Calculated properties

According to r²SCAN, an O atom (bonded to 1 Ga and 2 Zn; to 1 Ga and 3 Zn without the defect; 3.21 Å from the defect) at an O vacancy (charge +2; the missing O was bonded to 3 Ga; nearest metals Ga at 2.2 Å, Ga at 2.3 Å, Ga at 2.4 Å, Ga at 2.9 Å and Ga at 3.3 Å) in amorphous Ga-Zn-O with Ga:Zn = 5:1 (remark: not checked against measurements; a learned potential made the glass; without the cell's charged background, about 0.2 eV higher per unit of positive charge; with the core hole its sign may differ) has an initial-state O 1s binding-energy shift (relative to its element's mean in the defect-free film) of -0.44 eV and an initial-state O 1s binding-energy shift (relative to the same atom without the defect) of -0.11 eV.

According to r²SCAN, an O atom (bonded to 3 Ga; 3.19 Å from the defect) at an O vacancy holding two H (charge +2; as one H on metal and a hydroxyl; the missing O was bonded to 3 Ga; nearest metals Ga at 1.8 Å, Ga at 2.1 Å, Ga at 2.1 Å, Ga at 3.1 Å and Ga at 3.6 Å) in amorphous In-Ga-O with In:Ga = 1:5 (remark: not checked against measurements; a learned potential made the glass; without the cell's charged background, about 0.2 eV higher per unit of positive charge; with the core hole its sign may differ) has an initial-state O 1s binding-energy shift (relative to its element's mean in the defect-free film) of 0.59 eV and an initial-state O 1s binding-energy shift (relative to the same atom without the defect) of 0.45 eV.

At the r²SCAN level, an O atom (bonded to 3 Ga; 3.10 Å from the defect) at an O vacancy (charge +2; the missing O was bonded to 1 In and 2 Ga; nearest metals Ga at 2.1 Å, Ga at 2.4 Å, Ga at 2.8 Å, In at 3.2 Å and Ga at 3.4 Å) in amorphous In-Ga-O with In:Ga = 1:2 (remark: not checked against measurements; a learned potential made the glass; includes a lasting rearrangement of the glass; without the cell's charged background, about 0.2 eV higher per unit of positive charge; with the core hole its sign may differ) shows an initial-state O 1s binding-energy shift (relative to its element's mean in the defect-free film) of 0.18 eV and an initial-state O 1s binding-energy shift (relative to the same atom without the defect) of 0.15 eV.

At the r²SCAN level, an O atom (bonded to 2 Ga and 1 Zn; to 2 Ga and 2 Zn without the defect; 2.91 Å from the defect) at an O vacancy with one H 3.3 Å away (charge -1; as H on metal; the missing O was bonded to 2 Ga and 1 Zn; the metals nearest to the vacant site are In at 1.5 Å, Ga at 1.8 Å, Zn at 2.1 Å, In at 3.2 Å and Ga at 3.3 Å) in In-Ga-Zn oxide (amorphous, 1:2:1 metal atomic ratio) (remark: not checked against measurements; a learned potential made the glass; metals trap two of the electrons, and in HSE06 such forms are almost never as stable as charge +1; without the cell's charged background, about 0.2 eV higher per unit of positive charge; with the core hole its sign may differ) shows an initial-state O 1s binding-energy shift (relative to its element's mean in the defect-free film) of -0.30 eV and an initial-state O 1s binding-energy shift (relative to the same atom without the defect) of -0.63 eV.

At the r²SCAN level, an O atom (neighbours Ga at 1.87 Å (which has 4 O), Ga at 1.88 Å (4 O), Ga at 1.91 Å (4 O); 2.2 Å from the defect) at an O vacancy holding one H (charge +1; as H on metal; the missing O was bonded to 3 Ga; nearest metals Ga at 2.0 Å, Ga at 2.0 Å, Ga at 2.2 Å, Ga at 3.1 Å and Ga at 3.3 Å) in amorphous Ga2O3 (remark: not checked against measurements; a learned potential made the glass; without the cell's charged background, about 0.2 eV higher per unit of positive charge; with the core hole its sign may differ) shows an initial-state O 1s binding-energy shift (relative to its element's mean in the defect-free film) of 0.85 eV and an initial-state O 1s binding-energy shift (relative to the same atom without the defect) of 1.12 eV.

According to r²SCAN, an O atom (bonded to 1 In and 3 Zn; 3.19 Å from the defect) at interstitial H (charge -1; as H on metal; nearest metals Zn at 1.6 Å, In at 2.0 Å, In at 3.3 Å, In at 3.3 Å and Zn at 3.4 Å) in In-Ga-Zn oxide (amorphous, 5:1:6 metal atomic ratio) (remark: not checked against measurements; a learned potential made the glass; usually not the lowest form at this charge; without the cell's charged background, about 0.2 eV higher per unit of positive charge; with the core hole its sign may differ) has an initial-state O 1s binding-energy shift (relative to its element's mean in the defect-free film) of -0.23 eV and an initial-state O 1s binding-energy shift (relative to the same atom without the defect) of 0.04 eV.

At the r²SCAN level, an O atom (bonded to 1 Ga and 3 Zn; 3.61 Å from the defect) at an O vacancy (charge 0; the missing O was bonded to 1 Ga and 2 Zn; nearest metals Zn at 1.4 Å, Ga at 1.7 Å, Zn at 1.9 Å, Ga at 3.1 Å and Ga at 3.4 Å) in amorphous Ga-Zn-O with Ga:Zn = 1:1 (remark: not checked against measurements; a learned potential made the glass; with the core hole its sign may differ) shows an initial-state O 1s binding-energy shift (relative to its element's mean in the defect-free film) of 0.00 eV and an initial-state O 1s binding-energy shift (relative to the same atom without the defect) of 0.05 eV.

At the r²SCAN level, an O atom (bonded to 2 In and 2 Zn; 3.53 Å from the defect) at an O vacancy holding one H (charge +1; as H on metal; the missing O was bonded to 2 Ga and 1 Zn; nearest metals Ga at 1.7 Å, Zn at 2.1 Å, Ga at 2.8 Å, Zn at 2.9 Å and In at 3.4 Å) in amorphous In-Ga-Zn oxide (In:Ga:Zn = 2:1:2) (remark: not checked against measurements; a learned potential made the glass; includes a lasting rearrangement of the glass; without the cell's charged background, about 0.2 eV higher per unit of positive charge; with the core hole its sign may differ) shows an initial-state O 1s binding-energy shift (relative to its element's mean in the defect-free film) of -0.60 eV and an initial-state O 1s binding-energy shift (relative to the same atom without the defect) of 0.02 eV.

According to r²SCAN, an O atom (bonded to 1 In and 2 Ga; 3.47 Å from the defect) at an O vacancy (charge +2; the missing O was bonded to 2 In and 2 Ga; nearest metals In at 1.8 Å, Ga at 2.1 Å, In at 2.2 Å, Ga at 2.6 Å and Ga at 3.4 Å) in amorphous In-Ga-O with In:Ga = 2:1 (remark: not checked against measurements; a learned potential made the glass; includes a lasting rearrangement of the glass; without the cell's charged background, about 0.2 eV higher per unit of positive charge; with the core hole its sign may differ) has an initial-state O 1s binding-energy shift (relative to its element's mean in the defect-free film) of 0.08 eV and an initial-state O 1s binding-energy shift (relative to the same atom without the defect) of 0.01 eV.

At the r²SCAN level, an O atom (bonded to 2 Ga and 1 Zn; 3.61 Å from the defect) at an O vacancy holding two H (charge +2; as one H on metal and a hydroxyl; the missing O was bonded to 2 In and 2 Ga; nearest metals Ga at 1.9 Å, Ga at 2.4 Å, In at 2.5 Å, In at 3.0 Å and In at 3.4 Å) in In-Ga-Zn oxide (amorphous, 2:3:1 metal atomic ratio) (remark: not checked against measurements; a learned potential made the glass; without the cell's charged background, about 0.2 eV higher per unit of positive charge; with the core hole its sign may differ) shows an initial-state O 1s binding-energy shift (relative to its element's mean in the defect-free film) of 0.09 eV and an initial-state O 1s binding-energy shift (relative to the same atom without the defect) of 0.23 eV.

At the r²SCAN level, an O atom (bonded to 2 In and 2 Zn; 3.40 Å from the defect) at interstitial H (charge -1; as a hydroxyl; nearest metals In at 2.4 Å, Zn at 2.5 Å, Zn at 2.5 Å, In at 2.6 Å and Zn at 3.4 Å) in amorphous In-Zn-O with In:Zn = 1:2 (remark: not checked against measurements; a learned potential made the glass; it may ionize in a larger cell; metals trap two of the electrons, and in HSE06 such forms are almost never as stable as charge +1; without the cell's charged background, about 0.2 eV higher per unit of positive charge; with the core hole its sign may differ) shows an initial-state O 1s binding-energy shift (relative to its element's mean in the defect-free film) of 0.04 eV and an initial-state O 1s binding-energy shift (relative to the same atom without the defect) of 0.00 eV.

According to r²SCAN, an O atom (bonded to 2 In and 1 Ga; to 2 In, 1 Ga and 1 Zn without the defect; 2.71 Å from the defect) at interstitial H (charge -1; as H on metal; nearest metals Zn at 1.6 Å, In at 2.0 Å, Zn at 2.7 Å, Zn at 2.8 Å and Zn at 3.1 Å) in In-Ga-Zn oxide (amorphous, 4:2:3 metal atomic ratio) (remark: not checked against measurements; a learned potential made the glass; usually not the lowest form at this charge; includes a lasting rearrangement of the glass; without the cell's charged background, about 0.2 eV higher per unit of positive charge; with the core hole its sign may differ) has an initial-state O 1s binding-energy shift (relative to its element's mean in the defect-free film) of 0.07 eV and an initial-state O 1s binding-energy shift (relative to the same atom without the defect) of -0.20 eV.

At the r²SCAN level, an O atom (bonded to 1 Ga and 3 Zn; 3.72 Å from the defect) at interstitial H (charge -1; as a hydroxyl; nearest metals Zn at 2.5 Å, Zn at 2.5 Å, Zn at 3.3 Å, Zn at 3.4 Å and Zn at 3.6 Å) in amorphous Ga-Zn-O with Ga:Zn = 1:5 (remark: not checked against measurements; a learned potential made the glass; it may ionize in a larger cell; metals trap two of the electrons, and in HSE06 such forms are almost never as stable as charge +1; without the cell's charged background, about 0.2 eV higher per unit of positive charge; with the core hole its sign may differ) shows an initial-state O 1s binding-energy shift (relative to its element's mean in the defect-free film) of 0.18 eV and an initial-state O 1s binding-energy shift (relative to the same atom without the defect) of -0.08 eV.

At the r²SCAN level, an O atom (bonded to 2 In and 2 Ga; 2.36 Å from the defect) at interstitial H (charge -1; as a hydroxyl; nearest metals Zn at 2.3 Å, Zn at 2.4 Å, Ga at 2.7 Å, Zn at 2.9 Å and Ga at 3.0 Å) in In-Ga-Zn oxide (amorphous, 2:1:3 metal atomic ratio) (remark: not checked against measurements; a learned potential made the glass; it may ionize in a larger cell; metals trap two of the electrons, and in HSE06 such forms are almost never as stable as charge +1; without the cell's charged background, about 0.2 eV higher per unit of positive charge; with the core hole its sign may differ) shows an initial-state O 1s binding-energy shift (relative to its element's mean in the defect-free film) of 0.64 eV and an initial-state O 1s binding-energy shift (relative to the same atom without the defect) of -0.02 eV.

According to r²SCAN, an O atom (bonded to 4 In; 3.36 Å from the defect) at interstitial H (charge -1; as H on metal; nearest metals In at 2.0 Å, In at 2.1 Å, In at 2.4 Å, In at 2.8 Å and In at 3.3 Å) in amorphous In2O3 (remark: not checked against measurements; a learned potential made the glass; usually not the lowest form at this charge; without the cell's charged background, about 0.2 eV higher per unit of positive charge; with the core hole its sign may differ) has an initial-state O 1s binding-energy shift (relative to its element's mean in the defect-free film) of 0.15 eV and an initial-state O 1s binding-energy shift (relative to the same atom without the defect) of 0.00 eV.

At the r²SCAN level, an O atom (bonded to 1 In, 1 Ga and 2 Zn; 2.70 Å from the defect) at interstitial H (charge -1; as a hydroxyl; nearest metals Zn at 2.4 Å, Zn at 2.6 Å, Ga at 2.7 Å, In at 2.7 Å and In at 3.0 Å) in In-Ga-Zn oxide (amorphous, 3:2:1 metal atomic ratio) (remark: not checked against measurements; a learned potential made the glass; metals trap two of the electrons, and in HSE06 such forms are almost never as stable as charge +1; includes a lasting rearrangement of the glass; without the cell's charged background, about 0.2 eV higher per unit of positive charge; with the core hole its sign may differ) shows an initial-state O 1s binding-energy shift (relative to its element's mean in the defect-free film) of -0.15 eV and an initial-state O 1s binding-energy shift (relative to the same atom without the defect) of -0.38 eV.

At the r²SCAN level, an O atom (bonded to 3 In and 1 Ga; 2.79 Å from the defect) at an O vacancy holding one H (charge +1; as H on metal; the missing O was bonded to 3 In and 1 Ga; nearest metals In at 2.0 Å, In at 2.4 Å, Ga at 2.5 Å, In at 2.6 Å and In at 2.8 Å) in amorphous In-Ga-O with In:Ga = 3:1 (remark: not checked against measurements; a learned potential made the glass; includes a lasting rearrangement of the glass; without the cell's charged background, about 0.2 eV higher per unit of positive charge; with the core hole its sign may differ) shows an initial-state O 1s binding-energy shift (relative to its element's mean in the defect-free film) of 0.64 eV and an initial-state O 1s binding-energy shift (relative to the same atom without the defect) of 0.18 eV.

At the r²SCAN level, an O atom (bonded to 1 Ga and 2 Zn; 2.70 Å from the defect) at an O vacancy holding one H (charge -1; as H on metal; the missing O was bonded to 1 In and 2 Zn; nearest metals Zn at 1.6 Å, Zn at 1.8 Å, In at 1.8 Å, In at 2.8 Å and Zn at 2.8 Å) in In-Ga-Zn oxide (amorphous, 1:1:4 metal atomic ratio) (remark: not checked against measurements; a learned potential made the glass; metals trap two of the electrons, and in HSE06 such forms are almost never as stable as charge +1; without the cell's charged background, about 0.2 eV higher per unit of positive charge; with the core hole its sign may differ) shows an initial-state O 1s binding-energy shift (relative to its element's mean in the defect-free film) of -0.36 eV and an initial-state O 1s binding-energy shift (relative to the same atom without the defect) of -0.08 eV.

At the r²SCAN level, an O atom (bonded to 4 In; 3.69 Å from the defect) at an O vacancy holding two H (charge 0; as two H on metals; the missing O was bonded to 1 In and 2 Zn; nearest metals Zn at 2.0 Å, In at 2.1 Å, Zn at 2.3 Å, In at 3.4 Å and In at 3.4 Å) in amorphous In-Zn oxide (In:Zn = 2:1) (remark: not checked against measurements; a learned potential made the glass; with the core hole its sign may differ) shows an initial-state O 1s binding-energy shift (relative to its element's mean in the defect-free film) of 0.17 eV and an initial-state O 1s binding-energy shift (relative to the same atom without the defect) of -0.06 eV.

At the r²SCAN level, an O atom (bonded to 2 Ga and 1 Zn; 1.89 Å from the defect) at interstitial H (charge -1; as a hydroxyl; nearest metals Zn at 2.4 Å, Ga at 2.4 Å, Ga at 2.6 Å, Ga at 2.8 Å and Zn at 3.1 Å) in In-Ga-Zn oxide (amorphous, 1:3:6 metal atomic ratio) (remark: not checked against measurements; a learned potential made the glass; metals trap two of the electrons, and in HSE06 such forms are almost never as stable as charge +1; without the cell's charged background, about 0.2 eV higher per unit of positive charge; with the core hole its sign may differ) shows an initial-state O 1s binding-energy shift (relative to its element's mean in the defect-free film) of 0.28 eV and an initial-state O 1s binding-energy shift (relative to the same atom without the defect) of -0.23 eV.

At the r²SCAN level, an O atom (neighbours Zn at 2.02 Å (which has 5 O), In at 2.17 Å (5 O), In at 2.18 Å (5 O), Zn at 2.29 Å (4 O); 2.66 Å from the defect) at an O vacancy (charge 0; the missing O was bonded to 2 In and 2 Zn; nearest metals In at 1.7 Å, In at 2.0 Å, Zn at 2.1 Å, Zn at 2.5 Å and In at 3.6 Å) in amorphous In-Zn-O with In:Zn = 1:1 (remark: not checked against measurements; a learned potential made the glass; with the core hole its sign may differ) shows an initial-state O 1s binding-energy shift (relative to its element's mean in the defect-free film) of 0.21 eV and an initial-state O 1s binding-energy shift (relative to the same atom without the defect) of 0.57 eV.

At the r²SCAN level, an O atom (bonded to 1 Ga and 3 Zn; 3.34 Å from the defect) at an O vacancy (charge 0; the missing O was bonded to 1 Ga and 3 Zn; nearest metals Ga at 1.4 Å, Zn at 2.0 Å, Zn at 2.4 Å, Zn at 2.5 Å and Ga at 3.4 Å) in amorphous Ga-Zn oxide (Ga:Zn = 1:2) (remark: not checked against measurements; a learned potential made the glass; includes a lasting rearrangement of the glass; with the core hole its sign may differ) shows an initial-state O 1s binding-energy shift (relative to its element's mean in the defect-free film) of 0.20 eV and an initial-state O 1s binding-energy shift (relative to the same atom without the defect) of -0.02 eV.

According to r²SCAN, an O atom (bonded to 3 In; 3.21 Å from the defect) at interstitial H (charge -1; as H on metal; nearest metals Zn at 1.7 Å, In at 1.8 Å, Zn at 2.8 Å, Ga at 3.1 Å and In at 3.2 Å) in amorphous In-Ga-Zn oxide (In:Ga:Zn = 3:1:1) (remark: not checked against measurements; a learned potential made the glass; usually not the lowest form at this charge; without the cell's charged background, about 0.2 eV higher per unit of positive charge; with the core hole its sign may differ) has an initial-state O 1s binding-energy shift (relative to its element's mean in the defect-free film) of -0.30 eV and an initial-state O 1s binding-energy shift (relative to the same atom without the defect) of 0.04 eV.

At the r²SCAN level, an O atom (bonded to 2 Ga and 2 Zn; to 1 Ga and 2 Zn without the defect; 3.14 Å from the defect) at interstitial H (charge -1; as a hydroxyl; nearest metals Ga at 2.4 Å, Zn at 2.7 Å, Ga at 2.7 Å, Ga at 3.0 Å and Zn at 3.1 Å) in amorphous Ga-Zn oxide (Ga:Zn = 2:1) (remark: not checked against measurements; a learned potential made the glass; metals trap two of the electrons; without the cell's charged background, about 0.2 eV higher per unit of positive charge; with the core hole its sign may differ) shows an initial-state O 1s binding-energy shift (relative to its element's mean in the defect-free film) of -0.71 eV and an initial-state O 1s binding-energy shift (relative to the same atom without the defect) of -0.17 eV.

At the r²SCAN level, an O atom (bonded to 4 In; 3.25 Å from the defect) at an O vacancy (charge 0; the missing O was bonded to 4 In; nearest metals In at 1.9 Å, In at 1.9 Å, In at 2.3 Å, In at 2.4 Å and In at 3.8 Å) in amorphous In-Zn-O with In:Zn = 5:1 (remark: not checked against measurements; a learned potential made the glass; it may ionize in a larger cell; with the core hole its sign may differ) shows an initial-state O 1s binding-energy shift (relative to its element's mean in the defect-free film) of 0.15 eV and an initial-state O 1s binding-energy shift (relative to the same atom without the defect) of 0.14 eV.

According to r²SCAN, an O atom (bonded to 3 Ga; 3.80 Å from the defect) at an O vacancy (charge 0; the missing O was bonded to 1 In and 3 Ga; nearest metals Ga at 1.5 Å, Ga at 2.0 Å, Ga at 2.4 Å, In at 2.5 Å and Ga at 3.2 Å) in In-Ga-Zn oxide (amorphous, 1:4:1 metal atomic ratio) (remark: not checked against measurements; a learned potential made the glass; with the core hole its sign may differ) has an initial-state O 1s binding-energy shift (relative to its element's mean in the defect-free film) of -0.14 eV and an initial-state O 1s binding-energy shift (relative to the same atom without the defect) of -0.01 eV.

According to r²SCAN, an O atom (bonded to 2 Ga and 1 Zn; 3.14 Å from the defect) at an O vacancy (charge +2; the missing O was bonded to 3 Ga; nearest metals Ga at 1.9 Å, Ga at 2.1 Å, Ga at 2.4 Å, Ga at 3.3 Å and Ga at 3.3 Å) in In-Ga-Zn oxide (amorphous, 1:3:2 metal atomic ratio) (remark: not checked against measurements; a learned potential made the glass; includes a lasting rearrangement of the glass; without the cell's charged background, about 0.2 eV higher per unit of positive charge; with the core hole its sign may differ) has an initial-state O 1s binding-energy shift (relative to its element's mean in the defect-free film) of 0.37 eV and an initial-state O 1s binding-energy shift (relative to the same atom without the defect) of 0.21 eV.

At the r²SCAN level, an O atom (bonded to 1 In, 1 Ga and 2 Zn; 3.58 Å from the defect) at interstitial H (charge -1; as H on metal; nearest metals Zn at 1.6 Å, Ga at 1.7 Å, Zn at 3.0 Å, Ga at 3.2 Å and In at 3.3 Å) in amorphous InGaZnO4 (cooled at 3 K/ps) (remark: not checked against measurements; a learned potential made the glass; usually not the lowest form at this charge; without the cell's charged background, about 0.2 eV higher per unit of positive charge; with the core hole its sign may differ) shows an initial-state O 1s binding-energy shift (relative to its element's mean in the defect-free film) of 0.67 eV and an initial-state O 1s binding-energy shift (relative to the same atom without the defect) of 0.32 eV.

At the r²SCAN level, an O atom (neighbours Ga at 1.93 Å (which has 4 O), Zn at 1.95 Å (4 O), In at 2.14 Å (6 O); 2.53 Å from the defect) at an O vacancy holding one H (charge -1; as H on metal; the missing O was bonded to 1 In, 1 Ga and 1 Zn; nearest metals Zn at 1.5 Å, Ga at 1.8 Å, In at 2.0 Å, Ga at 2.7 Å and Zn at 3.5 Å) in In-Ga-Zn oxide (amorphous, 2:1:1 metal atomic ratio) (remark: not checked against measurements; a learned potential made the glass; the structure isn't a minimum in HSE06; it may ionize in a larger cell; metals trap two of the electrons, and in HSE06 such forms are almost never as stable as charge +1; without the cell's charged background, about 0.2 eV higher per unit of positive charge; with the core hole its sign may differ) shows an initial-state O 1s binding-energy shift (relative to its element's mean in the defect-free film) of -0.57 eV and an initial-state O 1s binding-energy shift (relative to the same atom without the defect) of -0.75 eV.

At the r²SCAN level, an O atom (bonded to 1 In and 2 Ga; 3.63 Å from the defect) at interstitial H (charge -1; as H on metal; nearest metals Ga at 1.5 Å, Ga at 1.7 Å, Ga at 2.9 Å, In at 3.0 Å and In at 3.3 Å) in amorphous In-Ga oxide (In:Ga = 1:1) (remark: not checked against measurements; a learned potential made the glass; usually not the lowest form at this charge; without the cell's charged background, about 0.2 eV higher per unit of positive charge; with the core hole its sign may differ) shows an initial-state O 1s binding-energy shift (relative to its element's mean in the defect-free film) of -0.10 eV and an initial-state O 1s binding-energy shift (relative to the same atom without the defect) of -0.07 eV.

At the r²SCAN level, an O atom (bonded to 1 In, 1 Ga and 1 Zn; 2.67 Å from the defect) at an O vacancy holding one H (charge +1; as H on metal; the missing O was bonded to 1 In, 1 Ga and 1 Zn; nearest metals Ga at 1.7 Å, Zn at 1.8 Å, In at 2.3 Å, Zn at 3.4 Å and In at 3.5 Å) in In-Ga-Zn oxide (amorphous, 5:1:3 metal atomic ratio) (remark: not checked against measurements; a learned potential made the glass; without the cell's charged background, about 0.2 eV higher per unit of positive charge; with the core hole its sign may differ) shows an initial-state O 1s binding-energy shift (relative to its element's mean in the defect-free film) of 0.07 eV and an initial-state O 1s binding-energy shift (relative to the same atom without the defect) of 0.31 eV.